RPBE predicts that ordered Ta₀.₅Nb₀.₅C (112̄0) (space group No. 187) (thickness t = 6.1 Å) has a density of states within about 0.2 eV of the Fermi energy of 0.399 states/eV per atom.
GGA-PBE predicts that Ti2NP (space group R-3m) has a density of states within about 0.2 eV of the Fermi energy of 0.394 states/eV per atom and a ⟨vF⟩ of 2.857 10⁵ m/s.
r²SCAN predicts that a (110)-oriented film of MgAg₂La (~10 Å thick, indexed on the ordered crystal's axes, outermost La replaced by Pb) has a density of states within about 0.2 eV of the Fermi energy of 0.293 states/eV per atom.
GGA-PBEsol gives Cu₃Sn (space group No. 194) a density of states within about 0.2 eV of the Fermi energy of 0.259 states/eV per atom.
GGA-PBEsol predicts that VMnC (space group I-4m2) has a density of states within about 0.2 eV of the Fermi energy of 0.828 states/eV per atom.
GGA-PBEsol gives the (001) surface of MnP-type PtGe (space group Pnma) (9.3 Å film) a density of states within about 0.2 eV of the Fermi energy of 0.457 states/eV per atom.
revPBE gives PdAu (space group P4/nmm) (remark: doubtful) a density of states within about 0.2 eV of the Fermi energy of 0.814 states/eV per atom.
GGA-PBEsol predicts that the (10-10) surface of PdCrSb2 (space group P-3m1) (7.1 Å film) has a density of states within about 0.2 eV of the Fermi energy of 0.554 states/eV per atom, a spin polarisation near the Fermi level of 34.23 % and a maximum site-projected spin moment of 3.023 Bohr magnetons.
GGA-PBEsol predicts that L12 Fe₃Ni (111) (space group No. 221) (thickness t = 8.0 Å) has a density of states within about 0.2 eV of the Fermi energy of 1.262 states/eV per atom, a spin polarisation near the Fermi level of -30.01 % and a maximum site-projected spin moment of 2.596 Bohr magnetons.
GGA-PBEsol predicts that hcp Al (101̄0) (space group No. 194) (thickness t = 9.8 Å) has a density of states within about 0.2 eV of the Fermi energy of 0.498 states/eV per atom.
GGA-PBE gives Ta₂NbSi₆ (001) (space group No. 21) (thickness t = 6.6 Å) a density of states within about 0.2 eV of the Fermi energy of 0.816 states/eV per atom.
GGA-PBE predicts that the (110) surface of Fe2CoAl (space group P4/mmm) (7.7 Å film) has a density of states within about 0.2 eV of the Fermi energy of 0.999 states/eV per atom, a spin polarisation near the Fermi level of -55.16 % and a maximum site-projected spin moment of 2.483 Bohr magnetons.
PBE+D3 gives a sheet of TlGaSeTe (space group P-3m1) (1 layer) a density of states within about 0.2 eV of the Fermi energy of 0.096 states/eV per atom.
GGA-PBE gives ordered W₀.₅Mo₀.₅Si₂ (100) (space group No. 65) (thickness t = 11.2 Å) a density of states within about 0.2 eV of the Fermi energy of 0.406 states/eV per atom.
MS2 gives fluorite-type PtSn₂ (111) (thickness t = 15.1 Å) a density of states within about 0.2 eV of the Fermi energy of 0.464 states/eV per atom.
LDA gives ordered W₀.₅Mo₀.₅ (010) (space group No. 65) (thickness t = 4.4 Å) a density of states within about 0.2 eV of the Fermi energy of 1.068 states/eV per atom.
GGA-PBE gives WNbO₄ (010) (space group No. 65) (thickness t = 14.1 Å) a density of states within about 0.2 eV of the Fermi energy of 0.474 states/eV per atom.
GGA-PBEsol gives the (110) surface of MnRh (space group Pm-3m) (6.3 Å film) a density of states within about 0.2 eV of the Fermi energy of 1.216 states/eV per atom, a spin polarisation near the Fermi level of 42.66 % and a maximum site-projected spin moment of 3.634 Bohr magnetons.
GGA-PBE predicts that PtCu₂Al₂ (001) (space group No. 12) (thickness t = 8.9 Å) has a density of states within about 0.2 eV of the Fermi energy of 0.323 states/eV per atom.
r²SCAN gives KNi₂S₂ (101) (space group No. 139) (thickness t = 3.7 Å) a density of states within about 0.2 eV of the Fermi energy of 0.309 states/eV per atom, a spin polarisation near the Fermi level of 5.55 % and a maximum site-projected spin moment of 0.375 Bohr magnetons.
optB88-vdW gives Nb₂Cr₂CN (110) (space group No. 99) (thickness t = 8.6 Å) a density of states within about 0.2 eV of the Fermi energy of 0.616 states/eV per atom.
r²SCAN predicts that ordered Hf₀.₇₅Zr₀.₂₅N (space group No. 44) has a density of states within about 0.2 eV of the Fermi energy of 0.239 states/eV per atom.
GGA-PBEsol predicts that TiC (space group No. 194) has a density of states within about 0.2 eV of the Fermi energy of 0.121 states/eV per atom.
PBE+D3(BJ) predicts that antifluorite Mg₂Sn (remark: doubtful) has a density of states within about 0.2 eV of the Fermi energy of 0.105 states/eV per atom.